Relaxed structures from a DFT study of Si on Ga's site next to Zn on Ga's site in GaAs (F-43m)

They can include metastable forms, forms that only their symmetry keeps from distorting, and reference structures, such as a clean host or a free molecule. Many lattices were held, and may come from another functional. Learned potentials proposed many of the starting structures, and made any amorphous part.

A supercell with the defect (108 As, 106 Ga, 1 Si and 1 Zn atoms), relaxed in r2SCAN:
216
Lattice="0 0 -17.0037 17.0042 0 0 0 -17.0043 0" pbc="T T T"
Ga 8.505 -14.166 -17.001
Ga 14.166 -14.167 -16.976
Ga 11.342 -11.342 -17.002
Ga 14.166 -8.505 -17.001
Ga 0.012 -5.67 -16.973
Zn 2.835 -2.835 -16.978
Ga 5.67 -0.012 -16.973
As 1.384 -15.634 -15.624
As 7.093 -15.581 -15.587
As 12.743 -15.586 -15.586
As 4.237 -12.768 -15.588
As 9.92 -12.75 -15.587
As 15.586 -12.743 -15.586
As 1.418 -9.915 -15.587
As 7.08 -9.921 -15.589
As 12.75 -9.92 -15.587
As 4.25 -7.075 -15.589
As 9.921 -7.08 -15.589
As 15.58 -7.093 -15.587
As 1.427 -4.254 -15.597
As 7.075 -4.25 -15.589
As 12.768 -4.237 -15.588
As 4.254 -1.427 -15.597
As 9.915 -1.418 -15.587
As 15.634 -1.384 -15.624
Ga 14.179 -16.98 -14.178
Ga 5.669 -14.175 -14.171
Ga 11.329 -14.164 -14.163
Ga 16.98 -14.179 -14.178
Ga 2.832 -11.337 -14.174
Ga 8.498 -11.333 -14.17
Ga 14.164 -11.329 -14.163
Ga -0.001 -8.5 -14.167
Ga 5.662 -8.496 -14.177
Ga 11.333 -8.498 -14.17
Ga 2.812 -5.665 -14.175
Ga 8.496 -5.662 -14.177
Ga 14.175 -5.669 -14.171
Ga 0.045 -2.865 -14.18
Ga 5.665 -2.812 -14.175
Ga 11.337 -2.832 -14.174
Ga 2.865 -0.045 -14.181
Ga 8.5 0.001 -14.166
As 4.237 -15.582 -12.761
As 9.919 -15.587 -12.751
As 1.416 -12.768 -12.767
As 7.083 -12.753 -12.754
As 12.752 -12.752 -12.751
As 4.249 -9.92 -12.755
As 9.917 -9.917 -12.754
As 15.587 -9.919 -12.751
As 7.083 -7.083 -12.756
As 12.753 -7.083 -12.754
As 4.251 -4.251 -12.763
As 9.92 -4.249 -12.755
As 15.582 -4.237 -12.761
As 1.42 -1.42 -12.753
As 12.767 -1.416 -12.767
As 15.588 -15.588 -12.744
As 1.418 -7.091 -12.748
As 7.091 -1.418 -12.748
Ga 2.834 -14.171 -11.334
Ga 8.5 -14.17 -11.335
Ga 14.166 -14.166 -11.33
Ga -0.002 -11.344 -11.343
Ga 5.667 -11.335 -11.338
Ga 11.333 -11.333 -11.334
Ga 2.831 -8.506 -11.332
Ga 8.499 -8.499 -11.338
Ga 14.17 -8.5 -11.335
Ga 0.002 -5.663 -11.345
Ga 5.663 -5.663 -11.342
Ga 11.335 -5.667 -11.337
Ga 2.842 -2.842 -11.338
Ga 8.506 -2.832 -11.332
Ga 14.171 -2.834 -11.334
Ga 0.008 -0.008 -11.333
Ga 5.663 -0.002 -11.345
Ga 11.344 0.001 -11.343
As 1.417 -15.588 -9.918
As 7.082 -15.588 -9.922
As 12.753 -15.588 -9.918
As 4.25 -12.753 -9.919
As 9.918 -12.753 -9.918
As 15.587 -12.754 -9.918
As 1.415 -9.925 -9.92
As 7.084 -9.919 -9.92
As 12.753 -9.918 -9.918
As 4.25 -7.084 -9.92
As 9.918 -7.084 -9.92
As 15.588 -7.082 -9.922
As 1.417 -4.251 -9.92
As 7.084 -4.25 -9.92
As 12.753 -4.25 -9.919
As 4.251 -1.417 -9.92
As 9.924 -1.415 -9.92
As 15.588 -1.418 -9.918
Ga 0.001 -14.171 -8.503
Ga 5.668 -14.172 -8.502
Ga 11.335 -14.171 -8.5
Ga 2.834 -11.336 -8.503
Ga 8.501 -11.335 -8.502
Ga 14.171 -11.335 -8.5
Ga 0.001 -8.5 -8.5
Ga 5.668 -8.501 -8.504
Ga 11.335 -8.501 -8.502
Ga 2.834 -5.668 -8.499
Ga 8.5 -5.668 -8.504
Ga 14.172 -5.668 -8.502
Ga 0.003 -2.836 -8.501
Ga 5.667 -2.835 -8.499
Ga 11.336 -2.834 -8.503
Ga 2.836 -0.003 -8.501
Ga 8.5 -0.001 -8.5
Ga 14.171 -0.001 -8.503
As 4.252 -15.589 -7.084
As 9.922 -15.589 -7.081
As 15.587 -15.587 -7.087
As 1.416 -12.752 -7.087
As 7.085 -12.754 -7.085
As 12.754 -12.754 -7.083
As 4.251 -9.92 -7.088
As 9.919 -9.919 -7.085
As 15.589 -9.922 -7.081
As 1.415 -7.08 -7.08
As 7.085 -7.085 -7.086
As 12.754 -7.085 -7.085
As 9.92 -4.251 -7.088
As 15.589 -4.252 -7.084
As 4.249 -4.249 -7.08
As 1.419 -1.419 -7.084
As 7.08 -1.415 -7.08
As 12.752 -1.416 -7.087
Ga 2.839 -14.163 -5.676
Ga 8.501 -14.173 -5.667
Ga 14.173 -14.173 -5.668
Ga 0.003 -11.342 -5.66
Ga 5.67 -11.335 -5.669
Ga 11.336 -11.336 -5.667
Ga 2.837 -8.503 -5.672
Ga 8.502 -8.502 -5.669
Ga 14.173 -8.501 -5.666
Ga 0.006 -5.653 -5.651
Ga 5.669 -5.669 -5.666
Ga 11.335 -5.67 -5.669
Ga 2.832 -2.832 -5.655
Ga 8.503 -2.837 -5.672
Ga 14.162 -2.839 -5.677
Ga 0 0 -5.675
Ga 5.653 -0.006 -5.651
Ga 11.342 -0.003 -5.66
As 1.42 -15.583 -4.264
As 4.253 -12.753 -4.252
As 9.92 -12.755 -4.25
As 1.416 -9.917 -4.251
As 7.086 -9.919 -4.251
As 12.755 -9.92 -4.25
As 4.249 -7.089 -4.256
As 9.919 -7.086 -4.251
As 12.753 -4.253 -4.252
As 7.089 -4.249 -4.256
As 9.917 -1.416 -4.251
As 15.583 -1.42 -4.264
As 7.084 -15.59 -4.25
As 12.764 -15.587 -4.239
As 15.587 -12.765 -4.239
As 15.589 -7.084 -4.25
As 1.419 -4.235 -4.222
As 4.235 -1.419 -4.222
Ga 2.807 -16.985 -2.817
Ga 0.03 -14.172 -2.835
Ga 5.67 -14.171 -2.834
Ga 11.335 -14.174 -2.831
Ga 2.842 -11.328 -2.839
Ga 8.502 -11.336 -2.834
Ga 14.174 -11.335 -2.832
Ga 0.007 -8.494 -2.828
Ga 5.671 -8.498 -2.835
Ga 11.336 -8.502 -2.834
Ga 2.863 -5.658 -2.82
Ga 8.498 -5.671 -2.835
Ga 14.172 -5.669 -2.834
Ga 5.658 -2.863 -2.82
Ga 11.328 -2.842 -2.839
Ga 16.985 -2.807 -2.817
Ga 8.494 -0.007 -2.828
Ga 14.172 -0.03 -2.835
As 4.262 -15.597 -1.416
As 9.916 -15.587 -1.418
As 15.613 -15.613 -1.381
As 7.085 -12.753 -1.417
As 12.763 -12.763 -1.418
As 1.419 -12.744 -1.418
As 4.251 -9.916 -1.416
As 9.924 -9.924 -1.417
As 15.587 -9.916 -1.418
As 1.419 -7.076 -1.416
As 7.085 -7.086 -1.415
As 12.753 -7.085 -1.417
As 9.916 -4.251 -1.416
As 15.596 -4.262 -1.416
As 4.229 -4.229 -1.41
As 1.386 -1.386 -1.365
As 7.076 -1.419 -1.417
As 12.744 -1.419 -1.418
Ga 2.834 -14.181 -0.032
Ga 0.001 -11.325 0
Ga 5.659 -11.343 -0.002
Ga 2.836 -8.492 0
Ga 8.503 -8.503 -0.003
Ga 11.343 -5.659 -0.002
Ga 5.649 -5.649 -0.027
Ga 8.491 -2.836 0
Ga 14.181 -2.834 -0.031
Si 0.004 -0.004 -0.024
Ga 11.325 -0.002 0
